Computed values

Within DFT-r2SCAN, the (010) surface of Sc5Sb4Se (Immm) (8.6 Å film) is found to have a work function φ of 3.77 eV.

Within HSEsol+SOC, nickel monogermanide(001) (P4/nmm) (14.4 Å film) is found to have a work function φ of 4.73 eV.

A slab model of the (111) surface of Y₆Al₂C (about 11 Å thick (on the ordered crystal's own axes)) was studied in DFT-PBEsol, where its work function φ equals 3.58 eV.

A slab model of the (11-20) surface of YScAu₂Ga₂ (about 9 Å thick, with Cu for the outermost Au) was studied in DFT-PBEsol, where its work function φ equals 4.19 eV.

Within AM05, LaNiCuSi₂(100) (I-4m2) (6.1 Å film) is found to have a work function φ of 3.52 eV.

Within DFT-PBEsol, a (001) film of CaInF6 (about 13 Å thick, with Cl for the outermost F) is found to have a work function φ of 8.33 eV.

Within vdW-DF-cx, the (010) surface of AgCuNiSn (Ama2) (8.9 Å film) is found to have a work function φ of 4.50 eV.

Within PBEsol+D3, a slab model of the (110) surface of CaHg (about 10 Å thick) is found to have a work function φ of 3.28 eV.

La₅AgIn₄(110) (P4/mmm) (7.8 Å film) was studied in BEEF-vdW, where its work function φ equals 3.29 eV.

Within DFT (LDA), YNiZn₃(010) (P2₁/m) (8.0 Å film) is found to have a work function φ of 3.96 eV.

A (100) film of CaCuP2 (about 10 Å thick (on the ordered crystal's own axes), with Y for the outermost Ca) was studied in DFT-HSE06, where its work function φ equals 4.36 eV.

Within DFT-PBEsol, Ti₅VRh₆(001) (Immm) (18.1 Å film) is found to have a work function φ of 4.40 eV.

Li₂CdTl(110) (F-43m) (4.8 Å film) was studied in DFT-PBEsol (remark: doubtful), where its work function φ equals 3.75 eV.

Within SCAN+rVV10, the (100) surface of LaIrGa3 (I4mm) (8.6 Å film) is found to have a work function φ of 4.06 eV.

The (010) surface of Y3CoTe (P21/m) (11.6 Å film) was studied in DFT-r2SCAN, where its work function φ equals 2.85 eV.

Nb₄W₃Mo₂(10-10) (P-3m1) (7.8 Å film) was studied in DFT-r2SCAN, where its work function φ equals 3.94 eV.